Calculated properties

| Formula | Space group | Case | Theory | Remark | Result |
|---|---|---|---|---|---|
| NiCuZnAl | P4mm, #99 | Pb(Al) defect, 1 in every 8 substituted | WC | - | density of electronic states g(E) within roughly 0.4 eV on either side of the Fermi level 0.351 states/eV per atom |
| (101) Nb2Pt surface | I4/mcm, #140 | 8.0 Å slab | r²SCAN+D3(BJ)-ATM+SOC | doubtful: it includes the strain energy of another functional's geometry | surface energy σ 2.74 J m-2 |
| SnS2 | R-3m | Fe substituting for Sn (site 1 of 2), 1 in 12 | r²SCAN+rVV10 | - | unit-cell edge length a 3.641 Å; unit-cell parameter c 53.33 Å; average bond length at the dopant site (6 nearest neighbors) 2.363 Å; ΔV_atom/V_atom -1.768 % |
| (010) Al2AsSb surface | Pmc21, #26 | 21.7 Å slab | DFT (PBEsol) | - | ionization energy 4.82 eV |
| InGaSb2 | P3m1, #156 | - | r2SCAN meta-GGA | - | Hill shear modulus 26.06 GPa; VRH-averaged elastic modulus E 65.74 GPa; elastic tensor component C11 81.90 GPa; elastic tensor component C12 30.39 GPa; elastic tensor component C13 21.34 GPa; elastic tensor component C33 103.7 GPa |
| (10-10) Mg4Pd2Ag3 surface | P-3m1, #164 | 11.7 Å slab | DFT (PBEsol) | - | surface energy σ 1.27 J m-2 |
| RbCO2 | Pbam, #55 | F(O) defect (site 1 of 2), 1 in every 16 substituted | DFT-LDA | - | total spin moment ms of the cell 1 μB; largest on-site spin moment 0.429 μB |
| (001) Sc2Se3 surface | Fddd, #70 | 5.7 Å slab | HSE06 hybrid DFT | - | surface energy σ 0.50 J m-2 |